Computed values

| Formula | Space group | Case | Method | Quadrupole coupling eQVzz/h of ¹⁷O [MHz] | Net spin on the atom (in its Voronoi cell) [electrons] |
|---|---|---|---|---|---|
| monoclinic HfO2 | - | Ru at an interstitial site (Ru_{i}), charge +1, spin 1/2, about Ci symmetry, nucleus: O with 1 Ru at 2.06 Å and 3 Hf at 2.10 to 2.20 Å, 2.06 Å from the atom with the most spin, mean of 2 alike | r²SCAN on HSE06 geometries | -3.20 | 0.013 |
| α-quartz SiO2 | - | substitutional Ge impurity at the Si site next to a substitutional N impurity at the O site (GeSi–NO), charge +1, spin 1, about C1 symmetry, nucleus: O with 2 Si at 1.58 to 1.64 Å, 2.6 Å from the atom with the most spin | r²SCAN on HSE06 geometries | -4.64 | 0.080 |
| InGaZnO4 | P2/m | Ga on the Zn site next to Zn on the Ga site (GaZn–ZnGa), Ga and Zn ordered in rows, charge +1, spin 1/2, about C1 symmetry, nucleus: O with 1 Zn at 1.97 Å and 3 In at 2.17 to 2.19 Å, 2.92 Å from the atom with the most spin | r²SCAN on HSE06 geometries | -0.76 | 0.038 |